DFT results

gaseous ZrCl3(NC4H8) (name: trichloro(pyrrolidino)zirconium) was studied in ωB97M-V//ωB97X-D3(BJ), where its change in the cation's energy on relaxing from the neutral's geometry equals -0.79 eV and its change in the anion's energy on relaxing from the neutral's geometry equals -0.55 eV.
gaseous POF2 (name: difluorooxophosphorus) was studied in ωB97M-V//ωB97X-D3(BJ), where its change in the cation's energy on relaxing from the neutral's geometry equals -1.40 eV and its change in the anion's energy on relaxing from the neutral's geometry equals -0.83 eV.
Within ωB97M-V//ωB97X-D3(BJ), gaseous SiH2Et2 (name: diethylsilane) is found to have a change in the cation's energy on relaxing from the neutral's geometry of -0.85 eV.
gaseous SiHMe (name: hydrido(methyl)silicon) was studied in ωB97M-V//ωB97X-D3(BJ), where its change in the cation's energy on relaxing from the neutral's geometry equals -0.40 eV and its change in the anion's energy on relaxing from the neutral's geometry equals -0.05 eV.
Within ωB97M-V//ωB97X-D3(BJ), gaseous Re(OMe) (name: methoxorhenium) is found to have a change in the cation's energy on relaxing from the neutral's geometry of -0.06 eV and a change in the anion's energy on relaxing from the neutral's geometry of -0.31 eV.
Within ωB97M-V//ωB97X-D3(BJ), gaseous SnH2F2 (name: difluorodihydridotin) is found to have a change in the cation's energy on relaxing from the neutral's geometry of -0.68 eV.
Within ωB97M-V//ωB97X-D3(BJ), gaseous SiF3(NHtBu) (name: (tert-butylamino)trifluorosilane) is found to have a change in the cation's energy on relaxing from the neutral's geometry of -0.58 eV.
gaseous PhCHO (name: benzaldehyde) was studied in ωB97M-V//ωB97X-D3(BJ), where its change in the cation's energy on relaxing from the neutral's geometry equals -0.16 eV and its change in the anion's energy on relaxing from the neutral's geometry equals -0.19 eV.